First-principles data

| compound | symmetry | method | result |
|---|---|---|---|
| manganese nickel telluride (MnNi<sub>5</sub>Te) | P4/mmm | r²SCAN | manganese electric field gradient (V<sub>zz</sub>) -0.83 ×10²¹ V/m²; Mn quadrupolar asymmetry parameter η<sub>Q</sub> 0.00; Mn quadrupolar coupling constant C<sub>Q</sub> (absolute value) 6.59 MHz; highest zero-field quadrupole resonance frequency of the Mn nuclei 1.98 MHz; tellurium electric field gradient (V<sub>zz</sub>) 4.91 ×10²¹ V/m²; Te quadrupolar asymmetry parameter η<sub>Q</sub> 0.00 |
| niobium iron germanide (Nb<sub>4</sub>FeGe<sub>3</sub>) | I4/mcm | r²SCAN | electron occupation of the 4p subshell per germanium atom 2.9; mean energy of the filled germanium 4p states measured from the Fermi level -3.88 eV |
| Ca<sub>5</sub>Au<sub>2</sub>Bi intermetallic | I4/mcm | r²SCAN | DOS at E<sub>F</sub> 0.50 per eV per atom |
| NaTl4Np3O12 | I4/mmm | r2SCAN+U | atomic volume 16.2 Å³ per atom |
| SrIrGe2 | Cmcm | r²SCAN | absorption cross section per unit volume of a small sphere in water from 400 to 700 nm 20 μm²/μm³; absorption cross section per unit volume of a small sphere in water from 700 to 1350 nm 8.8 μm²/μm³ |
| Ti<sub>4</sub>In intermetallic | Immm | r²SCAN | atomic volume 18.3 Å³ per atom |
| NaCl-type LiI | - | r2SCAN+rVV10 | average Li Bader charge 0.91 e; average I Bader charge -0.91 e |
| indium bismuth telluride (In<sub>2</sub>BiTe) | R-3m | r2SCAN+rVV10 | absorption cross section per unit volume of a small sphere in water from 400 to 700 nm 12 μm²/μm³; absorption cross section per unit volume of a small sphere in water from 700 to 1350 nm 5.6 μm²/μm³ |
| V<sub>2</sub>CuAl<sub>3</sub> intermetallic | P6<sub>3</sub>/mmc | r²SCAN | atomic volume 14.3 Å³ per atom |
| C<sub>30</sub>H<sub>39</sub>N<sub>3</sub>O<sub>7</sub> | P1 | r2SCAN+rVV10 | conduction-band density-of-states effective mass 9.0 m₀; 300 K effective density of conduction-band states N<sub>C</sub> 6.8e+20 cm^-3; ΔE to next CB 0.07 eV; hole effective mass 43 m₀; m<sub>h</sub>* (DOS) 11 m₀; effective DOS N<sub>v</sub> (T = 300 K) 9.2e+20 cm^-3 |
| cobalt gallium germanide (Co<sub>2</sub>GaGe) | P4/mmm | r²SCAN | minimum cobalt–germanium bond distance d<sub>min</sub> 2.46 Å; minimum cobalt–gallium bond distance d<sub>min</sub> 2.52 Å |
| scandium platinum antimonide (Sc<sub>2</sub>Pt<sub>9</sub>Sb) | P4/mmm | r²SCAN | Bader volume averaged over Sc sites 9.1 Å^3; Bader volume averaged over Pt sites 17.7 Å^3; Bader volume averaged over Sb sites 15.1 Å^3 |